Calculated properties

* VNbB$_2$C (R3m): r²SCAN theoretical band gap 0.00 eV
* Pt7S8 (Pmmm): r2SCAN+rVV10 theoretical band gap 0.00 eV